DFT results

At the PBEsol level, ordered In₀.₅Ga₀.₅Te (space group I4/mcm, #140) (uniaxial strain ε = +1.6% along [001]) shows a mean transverse strain of -0.471 %. According to PBEsol, intermetallic Fe₈PtNi₃ (space group P-3m1, #164) (uniaxial strain ε = -0.75% along [0001]) has a mean transverse strain of 0.210 %. At the PBEsol level, the molybdenum calcium sulfide Mo₆CaS₈ (space group R-3, #148) (uniaxial strain ε = -0.8% along [0001]) shows a mean transverse strain of 0.307 %. At the PBEsol level, hexagonal diamond Si (space group P6₃/mmc, #194) (uniaxial strain ε = -1.2% along [1-100]) shows a mean transverse strain of 0.243 %. At the PBE level, PbGeSi₁₄ (space group P-42m, #111) (uniaxial strain ε = -0.8% along [001]) shows a mean transverse strain of 0.225 %. At the rev-vdW-DF2 level, Ge₂Y₂Te₅ (space group P-3m1, #164) (uniaxial strain ε = -1.5% along [1-100]) shows a mean transverse strain of 0.366 %. At the PBE level, Ti₆GaBSb (space group P-6, #174) (uniaxial strain ε = -0.5% along [0001]) shows a mean transverse strain of 0.136 %. At the PBE level, the titanium ruthenium oxide TiRuO₄ (space group P-42₁m, #113) (uniaxial strain ε = +1% along [001]) shows a mean transverse strain of -0.365 %.